First-principles data

rhombohedral BiFeO3, neutral Bi-on-Fe antisite defect (Bi_{Fe}), 30 atoms per supercell; DFT (PBE); net spin moment of the cell 5 μB; largest spin moment on one atom 3.535 μB
SnS2 (space group Fd-3m, no. 227), neutral Sn vacancy (V_{Sn}), 48 atoms per supercell; DFT (PBE); net spin moment of the cell 2 μB; largest spin moment on one atom 0.434 μB
ordered Si0.5Ge2.5N4 (space group Pm, no. 6), neutral N vacancy (V_{N}) (site 1 of 8), 28 atoms per supercell; PBE+D3(BJ); net spin moment of the cell 0.945 μB; largest spin moment on one atom 0.064 μB
Al2O3 (space group R3m, no. 160), Cd at the Al position (Cd_{Al}) (5-fold site), substituted fraction x = 1/14; DFT (r2SCAN); net spin moment of the cell 1 μB; largest spin moment on one atom 0.255 μB
TaNbO5 (space group Pm), Ru substituting for Ta, under +2.4% of biaxial strain in the (001) plane (on the ordered crystal's own axes), 1 in 4; DFT (r2SCAN) (remark: doubtful); net spin moment of the cell 3 μB
Li3BS3 (space group Pnma, no. 62), neutral Li vacancy (V_{Li}) (site 2 of 2), 28 atoms per supercell; DFT (PBEsol); net spin moment of the cell 0.921 μB; largest spin moment on one atom 0.167 μB
ordered Mg0.5Zn0.5SiN2 (space group P2_1, no. 4), neutral N vacancy (V_{N}) (site 4 of 4), 32 atoms per supercell; DFT (PBE); net spin moment of the cell 1 μB; largest spin moment on one atom 0.354 μB
stannite-type Cu2ZnSnS4, Al at the Zn position (Al_{Zn}), substituted fraction x = 1/4; DFT (PBE) (remark: doubtful); net spin moment of the cell 0.459 μB; largest spin moment on one atom 0.044 μB
orthorhombic MgSiN2, Sb at the Si position (Sb_{Si}), 12.5% Sb substitution; mBJ; net spin moment of the cell 1 μB; largest spin moment on one atom 0.201 μB
BiFe2AlO6 (space group R3, no. 146), neutral Li interstitial (Li_{i}), 40 atoms per supercell; DFT (PBE); net spin moment of the cell 1 μB; largest spin moment on one atom 3.466 μB
MgAlInTiN4 (space group P3m1, no. 156), neutral Mg vacancy (V_{Mg}), 32 atoms per supercell; DFT (PBEsol) (remark: doubtful: the moment doesn't fit the electron count, so bands are partly filled on this k-mesh); net spin moment of the cell 1.416 μB; largest spin moment on one atom 0.284 μB
ordered W0.5Mo0.5SSe (space group P3m1, no. 156), P at the Se position (P_{Se}) (site 1 of 4), substituted fraction x = 1/12; PBE+D3(BJ) (remark: doubtful); net spin moment of the cell 0.212 μB; largest spin moment on one atom 0.040 μB
W2S3Se (space group P3m1), P substituting for S (site 1 of 3), 16.7% P; PBE+D3(BJ) (remark: doubtful); net spin moment of the cell 0.148 μB; largest spin moment on one atom 0.075 μB
ordered W0.5Mo0.5S2 (space group P-6m2, no. 187), neutral Mo vacancy (V_{Mo}), 24 atoms per supercell; PW91 (remark: doubtful: the moment doesn't fit the electron count, so bands are partly filled on this k-mesh); net spin moment of the cell 1.826 μB; largest spin moment on one atom 0.239 μB
Mg2Sn3O8 (space group P6_3mc, no. 186), Li at the Mg position (Li_{Mg}) (6-fold site), substituted fraction x = 1/4; mBJ; net spin moment of the cell 1 μB; largest spin moment on one atom 0.157 μB
Li3OCl (space group Pm-3m, no. 221), N at the O position (N_{O}), substituted fraction x = 1/8; DFT (PBEsol); net spin moment of the cell 1 μB; largest spin moment on one atom 0.587 μB